When a neutral Hf-on-Rh antisite in Hf3Rh2Al3 [P-62m] (24-atom cell) is calculated with r2SCAN+D3(BJ)+SOC, the density of states N(E) averaged over approximately E_F ± 0.4 eV is 0.527 states/eV per atom. We ran HSE12s on a neutral Au-on-Y antisite defect in Ca2YAu3 [No. 65] (periodic cell with 24 atoms) and found that its density of states N(E) averaged over approximately E_F ± 0.4 eV is 0.518 states/eV per atom. We ran hybrid DFT (HSE06) on Zr replacing Ti in Ti3Ni4 [No. 148] (1 of 12 replaced) and found that its density of states N(E) averaged over approximately E_F ± 0.4 eV is 0.486 states/eV per atom. We ran DFT (r2SCAN) on Ni8Cu [No. 139] and found that its density of states N(E) averaged over approximately E_F ± 0.4 eV is 1.169 states/eV per atom, its spin polarization near the Fermi level is -74.87 % and its highest spin moment of any atom is 0.776 μB. When Ni substituting for Co in Y2CoAg [P4/mmm] (1 in 8) is calculated with hybrid DFT (HSE06), the density of states N(E) averaged over approximately E_F ± 0.4 eV is 0.539 states/eV per atom, the spin polarization near the Fermi level is 10.14 %, the net magnetic moment of the simulation cell (spin only) is 8.365 μB and the highest spin moment of any atom is 1.820 μB. We ran HSE12s on a neutral vacant Zn site (site 1 of 2) in ordered Ba0.5Sr1.5Zn [No. 12] (periodic cell with 36 atoms) and found that its density of states N(E) averaged over approximately E_F ± 0.4 eV is 1.042 states/eV per atom. We ran DFT (LDA) on a neutral Al-on-Ti antisite defect (15-fold site) in Ti3AlO [No. 63] (periodic cell with 30 atoms) and found that its density of states N(E) averaged over approximately E_F ± 0.4 eV is 0.640 states/eV per atom. We ran hybrid DFT (HSE06) on a neutral Nb vacancy in Nb2WSi6 [C222] (36-atom cell) and found that its density of states N(E) averaged over approximately E_F ± 0.4 eV is 0.215 states/eV per atom. We ran optB88-vdW on Ni replacing Sn in IrSn2 [No. 225] (1 of 16 replaced) and found that its density of states N(E) averaged over approximately E_F ± 0.4 eV is 0.505 states/eV per atom. When TiNi2 [No. 194] is calculated with DFT (LDA), the density of states N(E) averaged over approximately E_F ± 0.4 eV is 1.386 states/eV per atom. When CaLaCd2 [No. 225] is calculated with DFT-PBEsol, the density of states N(E) averaged over approximately E_F ± 0.4 eV is 0.700 states/eV per atom. We ran hybrid DFT (HSE06) on La replacing Ba (11-fold site) in Ba2SrIn [No. 1] (1 of 16 replaced) and found that its density of states N(E) averaged over approximately E_F ± 0.4 eV is 0.972 states/eV per atom. When Cl replacing Te in PtTe [No. 166] (1 of 14 replaced) is calculated with r2SCAN+D3(BJ), the density of states N(E) averaged over approximately E_F ± 0.4 eV is 0.420 states/eV per atom. We ran OFR2 on beta-ZrSi [No. 63] and found that its density of states N(E) averaged over approximately E_F ± 0.4 eV is 0.345 states/eV per atom. We ran SCAN on Sc6Sn2O [No. 164] and found that its density of states N(E) averaged over approximately E_F ± 0.4 eV is 1.040 states/eV per atom. When Ta replacing Ba in trigonal BaSi2 [No. 164] (1 of 9 replaced) is calculated with hybrid DFT (HSE06), the density of states N(E) averaged over approximately E_F ± 0.4 eV is 0.308 states/eV per atom.